First-principles data

GaF3 (amorphous), top Ga atom (originally bonded to 5 F) carrying 2 NH3, 1.39 nm² cell
functional: r2SCAN+rVV10
remark: one site of one small amorphous model
Bader charge of the Ga atom: 2.05 e
total Bader charge of the ligands: 0.43 e
outward displacement of the Ga atom: -0.25 Å
length of the Ga atom's shortest bond to the surface: 1.89 Å
number of the Ga atom's remaining bonds to the surface: 3

GaN (0001) slab carrying 0.75 Cl per top Ga, top Ga atom (originally bonded to 3 N and 2 Cl) carrying 1 OH (the surface has 1 Cl fewer), 1.05 nm² cell
functional: r2SCAN+rVV10
remark: the polar slab has an unscreened field
Bader charge of the Ga atom: 1.75 e
total Bader charge of the ligands: -0.65 e
outward displacement of the Ga atom: 0.02 Å
length of the Ga atom's shortest bond to the surface: 1.96 Å
number of the Ga atom's remaining bonds to the surface: 4